Compound, Symmetry, Functional, Remark, Result
tetragonal Al9Pd2Y, "I41/amd, #141", r2SCAN meta-GGA, -, (ρλ)_max (worst transport axis) 22.7 ×10⁻¹⁶ Ω m²
monoclinic Rh2Sr2P, "C2/c, #15", r2SCAN meta-GGA, "metallic, and in good metals electrons carry most of the heat", B/G ratio 2.45; compressional wave velocity 3.98 km s⁻¹; speed of sound (transverse waves) 2.05 km s⁻¹; vm 2.29 km s⁻¹; T_Debye 244 K; glass limit of κ_lat 0.57 W m-1 K-1
trigonal Mn3B7O13F boracite, -, r²SCAN+U, -, spacing between the uppermost valence band and the next one of like spin 0.00 eV
monoclinic OsHgBaO6, "C2, #5", HSE06 hybrid DFT, -, calculated Eg (direct) 2.47 eV; bandgap calculated with spin–orbit coupling (SOC) 2.29 eV; calculated min. direct gap (incl. SOC) 2.37 eV
tetragonal Pt2LaSr, "P4/mmm, #123", r2SCAN meta-GGA, -, atomic volume 24.7 A^3/atom
monoclinic InHgCsI4, "P21/m, #11", r²SCAN+rVV10, -, In 5p orbital occupancy per atom 1.7; I 5p orbital occupancy per atom 5.3; band center ε_5p − E_VBM of occupied I states -1.62 eV
tetragonal Ni5Ti3, "P4/mmm, #123", r2SCAN meta-GGA, -, calculated energy band gap 0.00 eV
Dion–Jacobson Ta2NdCsO7, "P4/mmm, #123", r2SCAN meta-GGA, -, K0 86 GPa
orthorhombic CuPtRhHf, "Pmmm, #47", r2SCAN meta-GGA, -, "unscreened intraband plasma energy 2.93 eV; minimum principal-axis bare plasma energy ħω_p,min 2.85 eV; lowest plasmon energy ħω_pl 13.88 eV; fraction of incident sunlight absorbed by an opaque specimen 44 %; visible light transmission (VLT) through a 10 nm film 10 %; width of the hyperbolic frequency range 0.00 eV"
monoclinic Pt2Rh6Nb, "C2/m, #12", r2SCAN meta-GGA, -, single-crystal elastic constant C46 0.4 GPa
monoclinic CoSr3Sb2O9, "C2/m, #12", r²SCAN+U, -, total magnetic moment per atom 0.00 μB per atom
rhombohedral In2Au4AgCa, "R-3m, #166", r2SCAN meta-GGA, -, average Ca Bader charge 1.44 e; average Ag Bader charge 0.19 e; average Au Bader charge -0.74 e; average In Bader charge 0.67 e